First-principles data

We ran DFT-PBEsol on a neutral missing N atom (next to 1 In and 5 Sc) in monoclinic Sc2InN3 (No. 11) (24 atoms/cell) (remark: doubtful) and found that its total spin magnetic moment of the cell is 0.003 μB and its largest local magnetic moment (spin contribution) is 0.000 μB.
We ran DFT (LDA) on the (100) surface plane of orthorhombic Ga3Al2As5 (No. 44) (thickness t = 4.1 Å) (remark: doubtful: it includes the strain energy of another functional's geometry) and found that its surface energy γ is 0.69 J/m².
When a neutral S-on-Se antisite in a sheet of TiSSe (36-atom cell) is calculated with DFT-HSE06, the theoretical highest occupied to lowest unoccupied eigenvalue gap is 0.019 eV.
When monoclinic InGa2Al2N5 (No. 8) is calculated with r2SCAN+rVV10 (remark: doubtful), the hole effective mass (harmonic mean over directions) is 1.006 mₑ.
We ran DFT (LDA) on a sheet of NbWS3Se (remark: doubtful) and found that its vacuum work function is 6.06 eV.
We ran DFT (LDA) on Sn2CGe (R3m) and found that its formation enthalpy is 0.72 eV atom⁻¹.
When orthorhombic SnGeHfSiO8 (No. 44) is calculated with DFT-PBEsol, the a is 6.417 Å, the unit cell dimension b is 6.523 Å, the unit-cell parameter c is 5.999 Å, the density ρ is 6.957 g/cm³, the mean nearest-neighbour distance is 1.865 Å and the mean interatomic distance between silicon and its 6 nearest neighbouring atoms is 1.831 Å.
When hexagonal NbC (No. 194) is calculated with DFT-PBEsol, the electronic density of states near the Fermi level (within about 0.2 eV) is 0.464 states/eV per atom and the mean carrier speed at the Fermi energy is 5.815 10⁵ m/s.
We ran rSCAN on a substitutional F impurity in cubic C (No. 227) (on 1 of 32 sublattice sites) (remark: doubtful: it includes the strain energy of another functional's geometry) and found that its substitutional energy is 7.13 eV.
We ran MACE-MPA-0 (machine-learned potential) on cubic MnCoSn2 (No. 225) (remark: not the ground state) and found that its elastic tensor component C11 is 75.64 GPa, its elastic tensor component C12 is 59.92 GPa and its elastic tensor component C44 is -2.15 GPa.
When MgAl15P16 (I-43m) is calculated with DFT-PBE, the theoretical width of the largest electronic gap close to E_F is 1.584 eV and the theoretical highest occupied to lowest unoccupied eigenvalue gap is 0.000 eV.
When cubic CsRb3H4 (No. 221) is calculated with DFT-r2SCAN, the formation enthalpy is -0.25 eV atom⁻¹.
When the (001) surface of Ta3Ge5Si (C2) (20.3 Å film) is calculated with DFT-PBE, the electronic density of states near the Fermi level (within about 0.2 eV) is 0.478 states/eV per atom.
We ran PBE0@PBE on a sheet of Sn3ZnO4 (I4mm) (1 layer) (remark: doubtful) and found that its ionisation energy is 6.33 eV.
When the (010) surface of PtPdGeSi (Pmc21) (12.2 Å film) is calculated with PW91, the electronic density of states near the Fermi level (within about 0.2 eV) is 0.378 states/eV per atom.
When a neutral missing N atom in trigonal AlBNP (No. 156) (36-atom host supercell, chemical potentials taken from the elemental phases) is calculated with PET-OMat-S+D3(BJ) (machine-learned potential), the ΔE_f is 3.48 eV.
When the (010) surface of SrZn2Si2 (Imm2) (4.4 Å film) is calculated with DFT-PBEsol (remark: doubtful), the electronic density of states near the Fermi level (within about 0.2 eV) is 0.563 states/eV per atom.
When a freestanding sheet of rhombohedral GaTe (No. 160) (1L) is calculated with r2SCAN+D3(BJ), the conduction band minimum below the vacuum level is 3.68 eV.
When a neutral missing Nb atom in cubic BaSrNb2O6 (No. 225) (30 atoms/cell) is calculated with DFT-PBE, the electronic density of states near the Fermi level (within about 0.4 eV) is 0.073 states/eV per atom.
We ran DFT (LDA) on the (010) surface plane of orthorhombic Ga2AlPAs2 (No. 44) (thickness t = 5.9 Å) (remark: doubtful: it includes the strain energy of another functional's geometry) and found that its surface energy γ is 0.88 J/m².
When the (100) surface of MgZn4S5 (Imm2) (7.6 Å film) is calculated with HSE06@PBE, the conduction band minimum below the vacuum level is 3.17 eV.
When the (110) surface plane of tetragonal Y2Sc2InN5 (No. 107) (thickness t = 9.4 Å) is calculated with DFT-PBEsol, the conduction band minimum below the vacuum level is 2.62 eV.
We ran DFT (LDA) on trigonal Li3Cl2Br (No. 156) (remark: doubtful: it includes the strain energy of another functional's geometry) and found that its formation enthalpy is -1.90 eV atom⁻¹.
We ran DFT-r2SCAN on the (11-20) surface plane of lonsdaleite Ge (10.0 Å thick hydrogen-passivated film) and found that its theoretical E_gap is 1.33 eV.
We ran AM05 on a neutral Ru-on-Cu antisite in RuCuAl (Fmmm) (24-atom cell, from the pure elements) (remark: doubtful: it includes the strain energy of another functional's geometry) and found that its ΔE_f is 0.56 eV.
When a neutral Gd-on-Sc antisite in GdScFe4 (F-43m) (24-atom cell, from the pure elements) is calculated with SevenNet-l3i5 (machine-learned potential) (remark: not the ground state), the ΔE_f is 0.85 eV.
When monoclinic ScGaAl2N4 (No. 6) is calculated with DFT-r2SCAN, the ⟨ε_∞⟩ is 5.113 and the orientationally averaged refractive index in the long-wavelength limit is 2.261.
When Zr at the W position in orthorhombic W2MoSi6 (No. 69) (on 1 of 6 sublattice sites) is calculated with PET-OMat-S (machine-learned potential), the substitutional energy is 0.29 eV.
We ran DFT-PBE on the (100) surface plane of orthorhombic CaSb2 (No. 63) (thickness t = 6.8 Å) and found that its electronic density of states near the Fermi level (within about 0.2 eV) is 0.502 states/eV per atom.
When the (110) surface plane of tetragonal WAlAs (No. 107) (thickness t = 11.6 Å) is calculated with DFT-PBE, the electronic density of states near the Fermi level (within about 0.2 eV) is 0.573 states/eV per atom.
When rhombohedral InGaSSe (No. 160) is calculated with PBE+D3(BJ), the wavenumber of the lowest-lying optical phonon at the Brillouin zone centre (negative if imaginary) is 49.71 cm⁻¹.
When neutral Cl on the P site in rhombohedral Ba2PCl (No. 166) (28-atom host supercell, chemical potentials taken from the elemental phases) is calculated with DFT (LDA), the ΔE_f is -1.93 eV.